Simulation summary

Crystal	Symmetry	Case	Functional	Remark	Result
AsGe<sub>23</sub>Si<sub>8</sub>	P3m1	-	GGA-PBEsol	doubtful	largest local magnetic moment (spin contribution) 0.014 Bohr magnetons
GeN<sub>2</sub>Sn	Ima2	(010) face, 11.5 Å film	HSE06@PBE	-	calculated minimum direct band gap 1.628 eV